Computed values

compound & system & method & remark & A$_{iso}$(¹⁷O) [MHz] & principal ¹⁷O HFCC (smallest in magnitude) [MHz] & ¹⁷O hyperfine coupling A$_{yy}$ (intermediate-magnitude principal value) [MHz] & principal ¹⁷O HFCC (largest in magnitude) [MHz] \\
\hline
low-density amorphous structure of InGaZnO$_4$ at 4.75 grams per cubic centimetre & O atom (neighbours Ga at 1.82 Å (which has 3 O), Zn at 1.95 Å (4 O), In at 2.07 Å (4 O); 2.79 Å from the defect) at an O vacancy (charge +1; the missing O was bonded to 2 In and 1 Ga; nearest metals Ga at 1.7 Å, In at 2.3 Å, In at 2.3 Å, Ga at 3.3 Å and Zn at 3.3 Å) & HSE06 on r2SCAN geometries & not checked against measurements; a learned potential made the glass; this form is never the stable one in HSE06 & -79.3 & -70.8 & -71.3 & -95.9 \\